Calculated properties

* amorphous InGaZnO4 bearing OH, reconstructed and then loaded with 6.9 HCl per square nanometre, recoil ejection of ZnCl2 from the surface, single 2.843 eV recoil event, entire ZnCl2 fragment knocked perpendicularly away from the surface, initially held by 2 Zn–Cl bonds with its Zn atom 2.13 Å lower than the highest atom, lateral cell area 1.16 nm², 0 K: r²SCAN molecular dynamics (remark: may be off, as the trajectory didn't conserve energy well; a learned potential made the glass) ΔPE at 26.8 fs 0.39 eV, ΔPE at 55.3 fs 1.04 eV, ΔPE at 92.8 fs 1.58 eV, ΔPE at 140.8 fs 1.89 eV, ΔPE at 202.3 fs 1.81 eV, ΔPE at 271.3 fs 1.93 eV
* Si/Ti-terminated (131) surface of C54-structured TiSi2 containing one Ir-on-Si point defect at a depth of 0.5 Å, lattice parameters a < b < c, Ir moves off the lattice site on relaxation: rev-vdW-DF2 (remark: this method missed its lab check on pure metals; metastable, as a structure with a displaced host atom lies lower) substitution energy of Ir for Si relative to bulk Ir and bulk Si -0.13 eV, E_segr from a like site at 4.6 Å depth to this site (negative if exothermic) -1.13 eV
* unmodified GaN (10-10) surface, ordered monolayer of the carboxylic acid C13H23F3O2 (R-COOH → RCOO* + H*, R = 12,12,12-trifluorododecyl, H* on a surface anion), coverage 4.06 molecules nm⁻², 2 per surface cell: rev-vdW-DF2 (remark: not checked against measurements) energy change per molecule on reaction of the gas with the uncoated surface (negative if energy is released) -4.02 eV, ΔE_rxn per unit area (vs uncoated surface + gas, negative if exothermic) -16.3 eV/nm²
* amorphous SiO2 surface with 4.1 OH groups per nm², band of the bend of OH bonded to Si (mixed with the bend of OH bonded to Ru and Si; Si-O stretch of OH bonded to Si; the higher in wavenumber of 2 such; one mode per cell) at the reacting site before the step O-H* + O-Ru(C5H5)* → (O)2Ru* + CpH (earlier: RuCp2 binds at O-H and loses Cp as CpH), supercell cross-section 1.5 nm²: r²SCAN+rVV10 (remark: not checked against measurements; one small patch, and a learned potential made the glass) out-of-plane IR intensity per cell 1.4 km/mol
* amorphous In-Ga-Zn-O (In:Ga:Zn = 1:3:6), H atom (neighbours Zn at 1.57 Å (which has 3 O), Zn at 1.84 Å (4 O); nearest O at 2.30 and 2.60 Å) at interstitial H (charge -1; as H on metal; nearest metals Zn at 1.6 Å, Zn at 1.8 Å, Zn at 2.6 Å, Ga at 2.9 Å and Ga at 3.4 Å): LAK on r²SCAN geometries (remark: such values missed their lab check, which had only other elements; a learned potential made the glass; usually not the lowest form at this charge; includes a lasting rearrangement of the glass) ²H C_Q 0.059 MHz, asymmetry parameter η of the electric field gradient tensor 0.58
* the product complex of the gas-phase ligand exchange Ir(Me-amd)(CO)2 + AlH3 → IrH(CO)2 + AlH2(Me-amd), singlet; Me-amd: N,N'-dimethylacetamidinate: ωB97X-D3(BJ) Al-N bond distance (bond that forms during the reaction) 1.92 Å, Al–N Mayer BO (bond made in the reaction) 0.75
* CH3CH2O adsorbed on Ru(0001) precovered with 9.8 CO per nm², 1.02 nm² cell: optB88-vdW//rev-vdW-DF2 (remark: the same calculation in rev-vdW-DF2 missed its lab check on clean surfaces) formation energy relative to CH4(g), H2O(g) and H2(g) 0.63 eV, E_ads − E_ads(clean surface), positive if weaker 0.01 eV
* H3O⁺-assisted aqueous reaction of H3PO4 with the low-k SiOCH model cluster Si(CH3)(OH)2-OSi(OH)3 that breaks the Si–O bond, 3 additional explicit water molecules, 1 M preassociated etchant, associative pathway: ωB97M-V/C-PCM//B3LYP-D4 (remark: this method missed its lab check) Gibbs free energy of the reactant complex relative to the separated reactants at 25 °C 21.2 kJ/mol, G(TS1) − G(separated reactants) for Si–O bond formation with H transfer at 25 °C 50.1 kJ/mol, G_rel of the 1st intermediate (adduct, T = 25 °C, referenced to separated reactants) 42.6 kJ/mol, Gibbs free energy change from the isolated reactants to the second transition state (hydrogen transfer) at 25 °C 73.5 kJ/mol, G(INT2, adduct) − G(separated reactants) at 25 °C 69.5 kJ/mol, relative Gibbs energy of TS3 (Si-O scission, 25 °C, separated reactants = 0) 79.8 kJ/mol
* bare Ir(111), band of the antisymmetric deformation of CH3 bonded to N (mixed with the umbrella of CH3 bonded to N; the higher in wavenumber of 2 such; 16 modes per cell) at the reacting site after the step Ti(NMe2)4 → Ti(NMe2)3* + NMe2*, 1.0 nm² cell: r²SCAN+rVV10 (remark: the product may have lower forms) relative contribution of the named vibration to the band 80 %
* GaP (gallium monophosphide), Ag_Ga center, total magnetic moment 1 μB for q = -1 and 0 μB for q = -2: DD-r²SCAN (remark: from an extrapolated curve; such barriers missed their lab check, and real ones can be far lower) Eb,p (classical, CC diagram, q = -2 before capture) 1.31 eV
* gaseous Ga(OH2), name: aquagallium: G0W0@ωB97X-D3(BJ)//ωB97X-D3(BJ) (remark: not checked against measurements) binding energy of occupied level 7 counted down from the HOMO, degenerate levels counted once 25.4 eV, binding energy of occupied level 8 counted down from the HOMO, degenerate levels counted once 32.8 eV, binding energy of occupied level 9 counted down from the HOMO, degenerate levels counted once 33.5 eV
* reaction Al(EtCp)Cl* → Al(EtCp)* + Cl* on Al/Ru-terminated RuAl(110): rev-vdW-DF2 Al-Cl separation at the saddle point for the dissociating bond 2.85 Å, ν_imag of the transition state (magnitude, slab frozen) 110 1/cm, Q_ads^TS (Bader, net) -0.04 e, change in forward activation energy on including zero-point energy -0.01 eV
* Pt(111) clean surface, reaction InMe3 → InMe2* + Me* (dissociative adsorption), periodic surface cell, 1.07 nm²: r²SCAN+rVV10 (remark: its electronic state is in doubt) ΔZPE of reaction (separated reactants → product) 0.05 eV
* 2H-MoTe2 (P63/mmc) with S on 2.08% of the Te sites (5.4×10²⁰ cm⁻³), bulk layered crystal, periodic array of neutral dopants, at the undoped r2SCAN+rVV10 lattice, no spin-orbit coupling: LAK on r²SCAN+rVV10 geometries (remark: not checked against measurements) K conduction valley energy referenced to the CBM in the undoped host 0.172 eV, Δ energy of the K conduction valley above the CBM, doped vs. undoped -0.030 eV, energy of the K valence-band valley below the valence-band maximum in the undoped host 0.025 eV, variation with doping of the valence-band valley depth at K below the VB maximum 0.034 eV
* CH3CCH2N(CH3)CH3* dissociation to N(CH3)2* + CH3CCH2* on NiAl(100)-Al: RPBE//rev-vdW-DF2 activation energy from the adsorbed reactant 0.64 eV
* a single Au adatom on bare rutile TiO2(110): rev-vdW-DF2 (remark: the same calculation in r2SCAN+rVV10 missed its lab check on metal adatoms; depends on the slab's thickness) Ead, free-atom reference (negative for exothermic adsorption) -0.759 eV